Computed values

HSE06 predicts that an added Se atom (bonded to 2 Si at 2.29 to 2.30 Å and 1 Al at 2.38 Å; 1.4 Å into the amorphous Si3N4 from the interface at the metal face (0001) of Al0.25Ga0.75N) at an N dangling bond (backed by two Si and one Al) with Se in place of the N (charge +2; 1.4 Å into the amorphous Si3N4 from the interface at the metal face (0001) of Al0.25Ga0.75N) in a stack of Al$_{0.25}$Ga$_{0.75}$N capped with Si$_3$N$_4$ on its polar surfaces (remark: one small model of the interface; includes a wider rearrangement of the stack; its carriers may lie in a trap of the stack's own; a bond of the stack has broken) has a Se IAO charge (ground state) of -0.20 e.